Within DFT-HSE06, Ni$_{3}$B$_{7}$O$_{13}$Cl (F$\bar{4}$3c) is found to have a computed bandgap of 4.64 eV.

Within DFT-r2SCAN, Ba$_{7}$Al$_{4}$Sn$_{9}$ (Fmm2) is found to have a mean Bader charge on barium atoms of 1.24 e, a mean Bader charge on aluminum atoms of 0.85 e and a mean Bader charge on tin atoms of -1.34 e.

Within DFT-r2SCAN, Ce$_{3}$Tl (Pm$\bar{3}$m) is found to have a density of states at the Fermi level with spin-orbit coupling of 1.90 per eV per atom.

La2Zn15Al2 (R-3m) was studied in DFT-r2SCAN, where its real dielectric function ε$_{1}$(633 nm) equals -4.8 and its optical dielectric constant (imaginary part, 633 nm) equals 44.

Sr$_{4}$AlSn$_{8}$ (Pmm2) was studied in DFT-r2SCAN, where its electric field gradient V$_{zz}$ at Al equals 0.33 ×10²¹ V/m², its EFG asymmetry (Al) equals 0.21, its absolute value of the nuclear quadrupole coupling constant of aluminum equals 1.17 MHz and its max. NQR freq. (Al) equals 0.347 MHz.

La$_{2}$CuPtO$_{6}$ (P2$_{1}$/c) was studied in r2SCAN+U, where its heat of formation equals -2.35 eV/atom.

Within DFT-r2SCAN, LaAu4In5 (C2/m) is found to have a mean Bader charge on lanthanum atoms of 1.69 e, a mean Bader charge on gold atoms of -1.06 e and a mean Bader charge on indium atoms of 0.51 e.

SiO$_{2}$ (C2/c) was studied in DFT-r2SCAN, where its effective mass of electrons equals 0.55 m_0. As measured, SiO2 (amorphous) has an electron mass of 0.5 m_e (film, tunnelling effective mass, thermally grown thin oxide, Fowler-Nordheim tunnelling).

Ac$_{2}$MgCrO$_{6}$ (P2$_{1}$/c) was studied in r2SCAN+U, where its atomic volume equals 12.3 Å^3/atom.

Within DFT-r2SCAN, Zr$_{3}$Mn$_{8}$Al (P3m1) is found to have an electronic density of states at the Fermi level N(E$_{F}$) of 0.66 per eV per atom.

Sr2Ir3O9 (I23) was studied in DFT-r2SCAN, where its magnetization equals 0.12 T and its spin polarisation at the Fermi level equals -23 %.

Within DFT-r2SCAN, Tb$_{2}$Au$_{2}$Sn (P4/mbm) is found to have a bulk modulus of 92 GPa.